First-principles data

Q: What does HSE06, on the structure from r2SCAN+U, of the electrons alone, at long wavelengths give for calcite-type vanadium borate?
A: The optical birefringence is 0.087 and the refractive index n is 2.011.

Task: estimate the r²SCAN result for Sc₃IrZn₂ (P3̄m1).
Answer: imaginary part of the interband dielectric function averaged over 800–2500 nm 35.5, volume-normalized absorption cross-section of a small spherical particle in water, averaged over λ = 700–1350 nm 5.9 μm² per μm³ and volume-normalized absorption cross-section of a small spherical particle in water, averaged over λ = 400–700 nm 18.7 μm² per μm³

Task: estimate the optB86b-vdW result for rock-salt PbTe (Fm-3m).
Answer: computed band gap Eg 0.78 eV
When it is measured, the band gap is 0.29 eV (NaCl type, at L).

Task: estimate the isotropic Eliashberg theory in r2SCAN result for Sc₂Ni₁₂P₇ (P6̄).
Answer: r2SCAN superconducting transition temperature from isotropic Eliashberg theory 0.2 K

Task: estimate the r²SCAN result for Sc₂Zr₃Ge₄ (Pnma) (remark: the magnetic order is undecided).
Answer: maximum magnetic moment on an individual atom 0.20 μB, volume magnetization μ0M 0.08 T, magnitude of the spin polarisation P at the Fermi energy 11 % and energy advantage of parallel spin alignment over the best alternative arrangement 4 meV per magnetic atom

Q: What does Boltzmann equation in r2SCAN give for CuGaSeS (Cc) (temperature: 300)?
A: The directionally averaged lattice thermal conductivity κL at 300 K from the r2SCAN phonon BTE is 7.73 W/(m·K), the κ_lat along the lowest-conductivity axis (T = 300 K, BTE, r²SCAN) is 6.95 W/(m·K), the r2SCAN Boltzmann-transport lattice thermal conductivity anisotropy (highest/lowest direction) at 300 K is 1.24, the average frequency-normalised phonon linewidth at 300 K (Boltzmann transport, r2SCAN) is 2.10 % and the coherence fraction κC/(κP + κC) at 300 K from r2SCAN BTE calculations is 1.33 %.

Q: What does r2SCAN+rVV10 give for InSiS3 (P-31m)?
A: The modulus of rigidity (G) is 20 GPa and the E-modulus is 51 GPa.

Task: estimate the r²SCAN result for the YPt₅Al₂(1 1 6) surface (I4/mmm).
Answer: E_surf 1.68 J m-2

Q: What does r²SCAN give for NdZnAsO (P4/nmm)?
A: The r2SCAN-BTE phonon thermal conductivity at 300 K, maximised over all directions is 7.79 W/(m·K).

Task: estimate the r2SCAN+rVV10 result for the Sc₃BO₆(1 0 0) surface (Pnma).
Answer: E_surf 1.71 J m-2

Task: estimate the HSE06 result for Ti9SnO20 (C2/m).
Answer: volume 10.5 Å3/atom

Q: What does r2SCAN with independent particles and HSE06's gap give for BaLa₂ZnO₅ (I4/mcm)?
A: The constringence is 37.4, the polarization anisotropy of the absorption onset is 0.15 eV, the high-frequency dielectric constant ε∞ in the independent-particle approximation is 4.14, the theoretical maximum solar cell efficiency for a film 500 nm thick is 0.0 % and the α at λ = 589 nm is 0.00 per μm.

Q: What does HSE06 give for Cs₂PtC₂ (P3̄m1)?
A: The computed band gap Eg is 1.97 eV.

Q: What does HSE06 give for Sr₄PdO₆ (R3̄c)?
A: The computed band gap Eg is 3.32 eV.

Q: What does r²SCAN give for MgZn2Te3 (Cmc21) (temperature: 300)?
A: The lattice contribution to the c-axis thermal conductivity at 300 K from Boltzmann transport theory at the r2SCAN level is 13.82 W/(m·K).

Task: estimate the r2SCAN+rVV10 result for Cd₂SeS (I4̄2d).
Answer: net magnetic moment μ 0.00 Bohr magnetons per atom